First-principles data

Crystal; System; Functional; Remark; Result
the reaction SiHF* → SiF* + H* on Si-terminated CoSi2(111); -; harmonic transition-state theory on r²SCAN+rVV10//rev-vdW-DF2; the same calculation in rev-vdW-DF2 missed its lab check on barriers; "log10 of the forward rate constant in s⁻¹ (200 °C) 3.2; log10 of the forward rate constant in s⁻¹ (300 °C) 4.9; log10 of the forward rate constant in s⁻¹ (400 °C) 6.2; log10 of the backward rate constant in s⁻¹ (300 °C, per site at unit coverages) 2.0"
neon–mercury neutral-atom pair in isolation; classical trajectories on the repulsive branch of the lowest potential curve found, at the stated c.m. energy; scalar-relativistic MP2; not checked against measurements; "momentum-transfer cross section (at 100 eV) 3.73 Å²; momentum-transfer cross section (at 300 eV) 2.22 Å²; momentum-transfer cross section (at 1000 eV) 1.13 Å²; momentum-transfer cross section (at 3000 eV) 0.558 Å²"